DFT results

We ran r2SCAN+rVV10 on orthorhombic Ba2ZnAs2(110) with a rhombohedral SrCN2(11-20) overlayer, fit 2 and found that its interface separation energy is 0.854 J/m2, its shortest interatomic distance across the interface is 2.72 angstrom and its interfacial dipole shift is -0.106 eV.
When cubic BeS(110) with a rhombohedral Sb(0001) overlayer is calculated with r2SCAN+rVV10 (remark: this method failed a lab check: work of separation), the interface separation energy is 0.199 J/m2.